First-principles data

surface reaction Si2H6_ads → SiH3SiH2_ads + H_ads on Mo(110) with 10.7 × 10¹⁴ cm⁻² of preadsorbed F, A = 1.12 nm² / rev-vdW-DF2 (remark: this method missed its lab check on clean surfaces' barriers; the layer has a lower arrangement that the search missed; any barrier to entering the layer is left out) / E_TS relative to the gas-phase reactant: -0.54 eV
reaction Ru(cymene)(chd)* → Ru(cyclo[CH2CHCHCHCHCH])(cymene)* + H* on Ru(0001) precovered with 5.7 NH per nm², 1.59 nm² cell, chd: 1,3-cyclohexadiene, cymene: p-cymene / rev-vdW-DF2 (remark: this method missed its lab check on clean surfaces' barriers; any barrier to entering the layer is left out) / E_TS relative to the gas-phase reactant: -0.26 eV
loss of one H atom from adsorbed CH3NH2 to the surface, forming CH3NH* and H*, on Si-terminated NbSi2(10-12) / rev-vdW-DF2 (remark: this method missed its lab check) / E_TS relative to the gas-phase reactant: -0.06 eV
dissociation of adsorbed CH3CH2CH3 into adsorbed CH3CH2CH2 and an adsorbed H atom on Si-terminated IrSi(011) (axes b < a < c) / RPBE//rev-vdW-DF2 / E_TS relative to the gas-phase reactant: 1.48 eV
reaction Rh(acac)(cod)* → Rh(CH3C(O)CHC(CH2)O)(cod)* + H* on Rh(111) precovered with 10.2 H per nm², 1.57 nm² cell, acac: acetylacetonate, cod: 1,5-cyclooctadiene / rev-vdW-DF2 (remark: this method missed its lab check on clean surfaces' barriers; any barrier to entering the layer is left out) / E_TS relative to the gas-phase reactant: -1.75 eV
cleavage of chlorine from surface-bound SiClI3, with SiI3 and Cl both staying adsorbed, on tetragonal WSi2(112) terminated by silicon / RPBE//rev-vdW-DF2 / E_TS relative to the gas-phase reactant: 0.48 eV
the reaction SiH2I2* → SiH2I* + I* on Si-terminated tetragonal MoSi2(112) precovered with 12.1 O per nm², 1.24 nm² cell / r2SCAN+rVV10//rev-vdW-DF2 (remark: the same calculation in rev-vdW-DF2 missed its lab check on clean surfaces' barriers; the layer has a lower arrangement that the search missed; the barrier may be too high, as the path starts above the reactants' lowest state; the surface itself rearranges; the layer rearranges into a higher form than its reference, and a lower one may exist; may include a further rebuilding of the surface) / E_TS relative to the gas-phase reactant: 2.65 eV
reaction Ir(MeCp)(chd)* → Ir(chd)* + (MeCp)* on Ir(111) precovered with 1.2 (MeCp) per nm², 1.61 nm² cell, chd: 1,3-cyclohexadiene / rev-vdW-DF2 (remark: this method missed its lab check on clean surfaces' barriers; the path may rise further; any barrier to entering the layer is left out; only an estimate, as no saddle converged) / E_TS relative to the gas-phase reactant: 0.04 eV
SiH3OC(CH3)(CHC(CH3)(O))* → SiH2OC(CH3)(CHC(CH3)(O))* + H* on Si-terminated NiSi2(111) / rev-vdW-DF2 (remark: this method missed its lab check) / E_TS relative to the gas-phase reactant: -1.00 eV
the reaction Al(acac)(CH3)2* → Al(CH3)2* + acac* on Al/Ir-terminated IrAl(110), acac: acetylacetonate / r2SCAN+rVV10//rev-vdW-DF2 (remark: the same calculation in rev-vdW-DF2 missed its lab check; the saddle has no imaginary mode on a rigid slab; the barrier may be far too high, as the path may not begin at the reactant's lowest pose; DFT didn't follow the whole path) / E_TS relative to the gas-phase reactant: -0.98 eV
the reaction Al(CH3CH(CH2)CH3)2Cl* → Al(CH3CH(CH2)CH3)2* + Cl* on Al-terminated Al3Ta(110) / RPBE//rev-vdW-DF2 / E_TS relative to the gas-phase reactant: 0.08 eV
reaction Al(C2H5)3* → Al(C2H5)2* + C2H5* on Al/Ni-terminated NiAl(110) precovered with 4.3 CO per nm², A = 0.94 nm² / RPBE//rev-vdW-DF2 / E_TS relative to the gas-phase reactant: 0.91 eV / transition-state energy relative to that on the clean surface, both referenced to the gas phase: 0.48 eV